Computed values

Task: estimate the r²SCAN result for Au2 Cu1 In1 in I4/mmm.
Answer: average volume per atom 17.0 A^3/atom